{"compound": "Al3Er2Si2", "space_group": "C2/m, #12", "method": "DFT (r2SCAN)", "elastic constant (C44) [GPa]": 95.4, "elastic constant (C55) [GPa]": 72.0, "elastic constant (C66) [GPa]": 72.5, "elastic constant (C15) [GPa]": 5.0, "elastic constant (C25) [GPa]": 4.2, "elastic constant (C35) [GPa]": 3.8}
{"compound": "ordered Sb2Se2.625S0.375", "space_group": "P-1, #2", "method": "r2SCAN+rVV10", "elastic constant (C11) [GPa]": 58.3, "elastic constant (C12) [GPa]": 18.1, "elastic constant (C13) [GPa]": 14.2, "elastic constant (C22) [GPa]": 73.7, "elastic constant (C23) [GPa]": 14.7, "elastic constant (C33) [GPa]": 29.1}
{"compound": "NbVW4", "space_group": "P4/mmm, #123", "method": "DFT (r2SCAN)", "elastic constant (C11) [GPa]": 476, "elastic constant (C12) [GPa]": 171, "elastic constant (C13) [GPa]": 176, "elastic constant (C33) [GPa]": 464, "elastic constant (C44) [GPa]": 102, "elastic constant (C66) [GPa]": 106}
{"compound": "Y5Zn4Al", "space_group": "P4/mmm", "method": "DFT (r2SCAN)", "elastic constant (C11) [GPa]": 102, "elastic constant (C12) [GPa]": 44.6, "elastic constant (C13) [GPa]": 50.3, "elastic constant (C33) [GPa]": 99.5, "elastic constant (C44) [GPa]": 55.5, "elastic constant (C66) [GPa]": 54.0}
{"compound": "BaScPd2Ga2", "space_group": "P-3m1", "method": "DFT (r2SCAN)", "elastic constant (C11) [GPa]": 121, "elastic constant (C12) [GPa]": 71.0, "elastic constant (C13) [GPa]": 41.2, "elastic constant (C33) [GPa]": 87.0, "elastic constant (C44) [GPa]": 5.5, "elastic constant (C14) [GPa]": -1.3}
{"compound": "AlLa2Ni", "space_group": "R3m, #160", "method": "DFT (r2SCAN)", "elastic constant (C11) [GPa]": 85.6, "elastic constant (C12) [GPa]": 34.6, "elastic constant (C13) [GPa]": 17.2, "elastic constant (C33) [GPa]": 24.6, "elastic constant (C44) [GPa]": 29.0, "elastic constant (C14) [GPa]": 9.2}
{"compound": "La6S2SeTe3", "space_group": "C2/m, #12", "method": "r2SCAN+rVV10", "elastic constant (C46) [GPa]": 27.0}
{"compound": "Ag4MgSb", "space_group": "C2/m, #12", "method": "DFT (r2SCAN)", "elastic constant (C44) [GPa]": 24.7, "elastic constant (C55) [GPa]": 13.5, "elastic constant (C66) [GPa]": 20.2, "elastic constant (C15) [GPa]": 6.4, "elastic constant (C25) [GPa]": -8.1, "elastic constant (C35) [GPa]": 0.3}
{"compound": "niobium dioxide", "space_group": "P2_1/c, #14", "method": "DFT (r2SCAN)", "elastic constant (C11) [GPa]": 309, "elastic constant (C12) [GPa]": 125, "elastic constant (C13) [GPa]": 140, "elastic constant (C22) [GPa]": 270, "elastic constant (C23) [GPa]": 130, "elastic constant (C33) [GPa]": 220}
{"compound": "CrGaSe3", "space_group": "Pnma, #62", "method": "DFT (r2SCAN)", "elastic constant (C11) [GPa]": 46.1, "elastic constant (C12) [GPa]": 17.5, "elastic constant (C13) [GPa]": 29.3, "elastic constant (C22) [GPa]": 107, "elastic constant (C23) [GPa]": 14.1, "elastic constant (C33) [GPa]": 55.2}
{"compound": "B4CrPr", "space_group": "Pbam, #55", "method": "DFT (r2SCAN)", "elastic constant (C44) [GPa]": 198, "elastic constant (C55) [GPa]": 197, "elastic constant (C66) [GPa]": 173}
{"compound": "Al2Ni5Zn", "space_group": "Cmmm, #65", "method": "DFT (r2SCAN)", "elastic constant (C44) [GPa]": 121, "elastic constant (C55) [GPa]": 140, "elastic constant (C66) [GPa]": 144}
{"compound": "B1 calcium sulfide", "method": "DFT (r2SCAN)", "elastic constant (C11) [GPa]": 136, "elastic constant (C12) [GPa]": 24.0, "elastic constant (C44) [GPa]": 36.3}
{"compound": "IrO6ScSr", "space_group": "P312, #149", "method": "DFT (r2SCAN)", "elastic constant (C11) [GPa]": 184, "elastic constant (C12) [GPa]": 101, "elastic constant (C13) [GPa]": 60.7, "elastic constant (C33) [GPa]": 93.1, "elastic constant (C44) [GPa]": 41.8, "elastic constant (C15) [GPa]": -14.6}
{"compound": "PRuY", "space_group": "P-62m, #189", "method": "DFT (r2SCAN)", "elastic constant (C11) [GPa]": 251, "elastic constant (C12) [GPa]": 99.4, "elastic constant (C13) [GPa]": 102, "elastic constant (C33) [GPa]": 280, "elastic constant (C44) [GPa]": 96.6}
{"compound": "Ca3Ge2Zn4", "space_group": "C2/m, #12", "method": "DFT (r2SCAN)", "elastic constant (C44) [GPa]": 49.5, "elastic constant (C55) [GPa]": 31.1, "elastic constant (C66) [GPa]": 48.8, "elastic constant (C15) [GPa]": -24.0, "elastic constant (C25) [GPa]": 2.3, "elastic constant (C35) [GPa]": -19.6}